DFT results

DFT-PBEsol predicts that δ-WN [P-6m2] (+1.6% biaxial strain in the (0001) plane) has a relative change in the (0001) interplanar spacing of -1.236 %.

PBE+D3(BJ) predicts that As3 B4 In2 P3 [Amm2] has a density of states N(E) averaged over approximately EF ± 0.4 eV of 0.326 states/eV per atom.

PET-OMAD-S (machine-learned potential) predicts that Al1 N2 Sc1 [P-3m1] (biaxial ε∥ = -0.75%, (0001) plane) has a minimum optical phonon frequency ω_min at the Γ point (imaginary modes negative) of 123.9 cm^-1.

revTPSS gives a 2D form of Mo1 Te4 W1 (biaxial in-plane strain ε = +2.4%) a hole effective mass mh* harmonically averaged over directions of 0.486 m₀.